Simulation summary

compound, space group, case, method, remark, substitution energy E_sub [eV]
Co4InSe8, I-4m2, "Te substituting for Se (3-fold site), 1 in 16", HSE, -, 0.2
alpha-PbO2-type GeO2, -, "substitutional Se impurity at the O site, 1 in 16", r²SCAN, -, 7.1
A15 V3Ir, "Pm-3n, no. 223", "substitutional Ni impurity at the Ir site, 1 in 8", r²SCAN, -, 1.7
AgCuIn4, "Fmmm, no. 69", "substitutional Pt impurity at the Cu site, 1 in 4", MACE-MPA-0 (machine-learned potential), -, -1.3
Ba3SnO, "Imma, no. 74", "substitutional S impurity at the O site, 1 in 6", r²SCAN, doubtful, 1.7
YScN2, "Cmmm, no. 65", "substitutional P impurity at the N site (site 4 of 4), 1 in 24", r²SCAN, -, 2.6
WSTe, "P1, no. 1", "substitutional Sb impurity at the Te site (site 1 of 4), 1 in 8", r²SCAN, doubtful: it includes the strain energy of another functional's geometry, 1.1
BaSrPd2P2, "P-3m1, no. 164", "substitutional Se impurity at the P site, 1 in 8", DFT-LDA, doubtful: it includes the strain energy of another functional's geometry, -0.8
MgSc2CSn, P2/m, "Cd substituting for Mg, 1 in 6", HSE, -, 1.2
ZnTa2O6, P42/mnm, "Zr substituting for Ta, 1 in 8", r²SCAN, doubtful, 1.2
Hf2ZrS4Se2, P1, "Sc substituting for Zr, 1 in 4", BEEF-vdW, doubtful: it relaxed to a cell whose proportions differ from the given one's by over 8%, 0.2
Ti6PtAu, "Pm-3, no. 200", "substitutional Zn impurity at the Au site, 1 in 4", r²SCAN+SOC, -, 1.2
Mn5NiS8, I-4m2, "Cu substituting for Mn (4-fold site), 1 in 10", MACE-MPA-0 (machine-learned potential), -, 0.0
hexagonal ZnSe, -, "substitutional Sn impurity at the Zn site, 1 in 18", WC, doubtful: it includes the strain energy of another functional's geometry, 1.6
Zr3AlN2, "P63/mmc, no. 194", "substitutional Nb impurity at the Zr site (6-fold site), 1 in 24", optPBE-vdW, -, 1.5
SnPtS3Se, C2/m, "Bi substituting for Pt, 1 in 8", GGA-PBEsol, -, 1.1
Ag2Cu5Al5, "P3m1, no. 156", "substitutional Au impurity at the Ag site (next to 9 Ag and 3 Cu), 1 in 8", rev-vdW-DF2, doubtful: it includes the strain energy of another functional's geometry, -0.3
K2SrZn2S4, C2/m, "Se substituting for S (3-fold site), 1 in 24", MACE-MPA-0 (machine-learned potential), -, 0.1
MoNi2Si2, "P4/mbm, no. 127", "substitutional Sb impurity at the Si site, 1 in 12", r²SCAN, -, 2.7
TiMn2, "Fd-3m, no. 227", "substitutional Fe impurity at the Mn site, 1 in 16", SevenNet-l3i5 (machine-learned potential), -, 0.0
Y2RuNi, P4/mmm, "Hf substituting for Y, 1 in 16", MACE-MPA-0 (machine-learned potential), -, -0.5
Ga6P5As, P31m, "Sn substituting for P (site 2 of 2), 1 in 15", SevenNet-0 (machine-learned potential), -, 1.3
PbZrO3, "Imma, no. 74", "substitutional Sc impurity at the Zr site, 1 in 6", PET-OMAD-S (machine-learned potential), -, 1.2
alpha-AgAlO2, -, "substitutional H impurity at the O site, 1 in 14", GGA-PBEsol, -, 4.7